I41md TaAs(001) on Pbca ZnAs(100) by r2SCAN+rVV10 => shortest interfacial contact distance 2.52 angstrom, dipole-induced potential shift at the interface -0.544 eV
ZrO2(100) (Pca21) with a SiO2(001) (I-42d) overlayer, fit 3 by r2SCAN+rVV10 with HSE06 band edges => valence band offset E_v(film) − E_v(substrate) -1.43 eV, conduction band offset E_c(film) − E_c(substrate) 0.893 eV
a-Sc0.8Hf0.2O0.97N0.42/4H-SiC insulator-semiconductor interface by dielectric-dependent PBE0 (remark: a learned potential made the glass) => computed insulator band gap 4.07 eV
Si(100) (Fd-3m) with a CaCl2(110) (Pnnm) overlayer by r2SCAN+rVV10 with HSE06 band edges => valence band offset E_v(film) − E_v(substrate) -3.64 eV, conduction band offset E_c(film) − E_c(substrate) 2.28 eV
Al2O3(0001) (R-3c) with a CaMg2N2(0001) (P-3m1) overlayer by r2SCAN+rVV10 with HSE06 band edges => valence band offset E_v(film) − E_v(substrate) 4.41 eV, conduction band offset E_c(film) − E_c(substrate) -0.478 eV
GaAs/Zn0.75Cd0.25S0.4375Se0.5625 heterojunction (substrate: GaAs(110)) by HSE06+SOC (remark: this method failed a lab check: barrier for electrons) => conduction band offset E_c(second layer) − E_c(first layer) -0.125 eV
K2S3(110) (Cmc21) with a SnS2(0001) (P-3m1) overlayer by r2SCAN+rVV10 with HSE06 band edges => valence band offset E_v(film) − E_v(substrate) -1.48 eV, conduction band offset E_c(film) − E_c(substrate) -1.57 eV
BaHfN2(001) (P4/nmm) with a NdOCl(001) (P4/nmm) overlayer by r2SCAN+rVV10 with HSE06 band edges (remark: 4f levels left out) => valence band offset E_v(film) − E_v(substrate) -4.78 eV, conduction band offset E_c(film) − E_c(substrate) -0.979 eV